Simulation summary

Formula	Space group	System	Theory	Remark	Result
monoclinic zirconium oxide	P2_1/c, monoclinic	complex of an aluminum-for-zirconium substitution and an aluminum-for-zirconium substitution, charge -1, spin 1/2, about C1 symmetry, nucleus: Zr with 7 O at 2.09 to 2.25 Å, 4.0 Å from the atom with the most spin	PBEsol on HSE06 geometries	this charge is never the stable one	quadrupole coupling eQVzz/h of ⁹¹Zr -36.1 MHz; net spin on the atom (in its Voronoi cell) 0.002 electrons
ordered Hf0.5Zr0.5O2	Pc, monoclinic	complex of a lanthanum-for-zirconium substitution and a tungsten-for-hafnium substitution, polar orthorhombic phase, Hf and Zr in alternate (001) planes, charge -3, spin 1, about C1 symmetry, nucleus: Zr with 7 O at 2.06 to 2.22 Å, 3.46 Å from the atom with the most spin	r2SCAN on HSE06 geometries	not checked against measurements	quadrupole coupling eQVzz/h of ⁹¹Zr 24.4 MHz